Calculated properties

According to DFT (r2SCAN), rhombohedral FePt₂Cu intermetallic (R3̄m, no. 166) has a shortest Fe–Pt distance of 2.65 angstrom and a shortest Pt–Cu distance of 2.67 angstrom.

At the DFT (r2SCAN) level, hexagonal Dy₃Ru₄Al₁₂ intermetallic (P6₃/mmc, no. 194) shows a shortest Ru–Al distance of 2.38 angstrom and a shortest Dy–Al distance of 2.94 angstrom.

According to r2SCAN+rVV10, monoclinic Ni₃RhTe₈ (nickel rhodium telluride) (C2/m, no. 12) has a shortest Ni–Te distance of 2.57 angstrom and a shortest Rh–Te distance of 2.62 angstrom.

According to DFT (r2SCAN), tetragonal La₂Cu₄Zn₃Ga intermetallic (P4̄m2, no. 115) has a shortest Cu–Zn distance of 2.44 angstrom, a shortest Cu–Ga distance of 2.49 angstrom and a shortest La–Cu distance of 3.19 angstrom.

According to r2SCAN+U, KPuSn2Cl8 (P-1) has a shortest Sn–Cl distance of 2.52 angstrom, a shortest Pu–Cl distance of 2.74 angstrom and a shortest K–Cl distance of 3.09 angstrom.

According to r2SCAN+U, monoclinic V(PO₄)(OH) (C2/c, no. 15) has a shortest H–O distance of 0.97 angstrom, a shortest P–O distance of 1.53 angstrom and a shortest V–O distance of 1.88 angstrom.

According to DFT (r2SCAN), orthorhombic Fe₃Rh₃Pt₂ intermetallic (Pmmm, no. 47) has a shortest Fe–Rh distance of 2.61 angstrom, a shortest Fe–Pt distance of 2.63 angstrom and a shortest Rh–Pt distance of 2.70 angstrom.

At the r2SCAN+rVV10 level, tetragonal K₂Yb₂BiAs (potassium ytterbium bismuth arsenide) (P4mm, no. 99) shows a shortest Yb–As distance of 2.93 angstrom, a shortest Yb–Bi distance of 3.16 angstrom, a shortest K–Bi distance of 3.44 angstrom and a shortest K–As distance of 3.51 angstrom.

According to DFT (r2SCAN), trigonal La₂AgAu₆ intermetallic (P3̄m1, no. 164) has a shortest Ag–Au distance of 2.73 angstrom and a shortest La–Au distance of 3.22 angstrom.

At the DFT (r2SCAN) level, monoclinic Ti₅Al₂ intermetallic (C2/m, no. 12) shows a dNN(Ti–Ti) of 2.79 angstrom and a shortest Ti–Al distance of 2.82 angstrom.

According to DFT (r2SCAN), cubic CaLaIrPd intermetallic (F4̄3m, no. 216) has a shortest Ca–Ir distance of 3.06 angstrom, a shortest Ca–Pd distance of 3.06 angstrom and a shortest La–Ir distance of 3.06 angstrom.

According to r2SCAN+rVV10, triclinic C₁₄H₃₂I₄P₂Se₂ (P1̄, no. 2) has a shortest C–H distance of 1.09 angstrom, a shortest C–P distance of 1.83 angstrom, a shortest P–Se distance of 2.17 angstrom, a shortest Se–I distance of 2.78 angstrom and a dNN(I–I) of 2.92 angstrom.

At the DFT (r2SCAN) level, tetragonal Hf₅MnRh₄ intermetallic (P4/mmm, no. 123) shows a shortest Hf–Mn distance of 2.76 angstrom and a shortest Hf–Rh distance of 2.78 angstrom.

According to DFT (r2SCAN), orthorhombic Sc₂ZrAl₃ intermetallic (Imma, no. 74) has a shortest Zr–Al distance of 2.98 angstrom and a shortest Sc–Al distance of 2.99 angstrom.

According to r2SCAN+rVV10, monoclinic K₂Y₂TiS₆ (potassium yttrium titanium sulfide) (C2/m, no. 12) has a shortest Ti–S distance of 2.47 angstrom, a shortest Y–S distance of 2.72 angstrom and a shortest K–S distance of 3.13 angstrom.

At the DFT (r2SCAN) level, orthorhombic Sr₂Ag₇ intermetallic (Cmcm, no. 63) shows a dNN(Ag–Ag) of 2.80 angstrom and a shortest Sr–Ag distance of 3.24 angstrom.

According to r2SCAN+rVV10, tetragonal Cs₂(N₃)Br (P4/mbm, no. 127) has a dNN(N–N) of 1.18 angstrom, a shortest Cs–N distance of 3.20 angstrom and a shortest Cs–Br distance of 3.72 angstrom.

According to r2SCAN+rVV10, monoclinic Rb₂LiPaTe₄ (rubidium lithium protactinium telluride) (P2/m, no. 10) has a shortest Pa–Te distance of 2.93 angstrom, a shortest Li–Te distance of 3.05 angstrom and a shortest Rb–Te distance of 3.57 angstrom.

At the DFT (r2SCAN) level, Sc2RuCu2 (I4/mmm) shows a dNN(Cu–Cu) of 2.56 angstrom and a shortest Sc–Ru distance of 2.75 angstrom.

At the DFT (r2SCAN) level, Li3Ce3InS8 (R-3m) shows a shortest In–S distance of 2.66 angstrom, a shortest Li–S distance of 2.75 angstrom and a shortest Ce–S distance of 2.79 angstrom.

At the DFT (r2SCAN) level, orthorhombic Ti₃Cu₄Zn₂ intermetallic (Cccm, no. 66) shows a dNN(Cu–Cu) of 2.45 angstrom, a shortest Cu–Zn distance of 2.45 angstrom and a dNN(Ti–Ti) of 2.54 angstrom.

At the DFT (r2SCAN) level, orthorhombic ScRhAgAu intermetallic (Pmmm, no. 47) shows a shortest Ag–Au distance of 2.78 angstrom and a shortest Sc–Rh distance of 2.78 angstrom.

At the DFT (r2SCAN) level, monoclinic Sr₈MgPt₂ intermetallic (C2/m, no. 12) shows a shortest Sr–Pt distance of 3.17 angstrom and a shortest Sr–Mg distance of 3.63 angstrom.

According to DFT (r2SCAN), monoclinic Sc₃Pd₇Si₄ (scandium palladium silicide) (C2/m, no. 12) has a shortest Pd–Si distance of 2.37 angstrom and a shortest Sc–Si distance of 2.87 angstrom.

At the DFT (r2SCAN) level, trigonal RhPtSb₂ (rhodium platinum antimonide) (P3̄m1, no. 164) shows a shortest Rh–Sb distance of 2.70 angstrom and a shortest Pt–Sb distance of 2.76 angstrom.

At the DFT (r2SCAN) level, C14 WFe₂ shows a dNN(Fe–Fe) of 2.35 angstrom and a shortest W–Fe distance of 2.77 angstrom.

At the DFT (r2SCAN) level, YPdZn (Pnma) shows a shortest Pd–Zn distance of 2.64 angstrom and a shortest Y–Pd distance of 2.88 angstrom.

At the DFT (r2SCAN) level, rhombohedral germanium(IV) sulfate (R3, no. 146) shows a shortest S–O distance of 1.41 angstrom and a shortest Ge–O distance of 1.85 angstrom.

At the DFT (r2SCAN) level, RhF3 (Cmc21) shows a shortest Rh–F distance of 1.95 angstrom.

According to DFT (r2SCAN), monoclinic Sr₂AcTaO₆ (strontium actinium tantalum oxide) (P2₁/c, no. 14) has a shortest Ta–O distance of 1.99 angstrom, a shortest Ac–O distance of 2.44 angstrom and a shortest Sr–O distance of 2.49 angstrom.

According to DFT (r2SCAN), BaLaPd4 (F-43m) has a dNN(Pd–Pd) of 2.79 angstrom, a shortest Ba–Pd distance of 3.28 angstrom and a shortest La–Pd distance of 3.28 angstrom.

At the DFT (r2SCAN) level, La3Rh2Si4 (C2/m) shows a shortest Rh–Si distance of 2.36 angstrom, a shortest La–Si distance of 3.16 angstrom and a shortest La–Rh distance of 3.18 angstrom.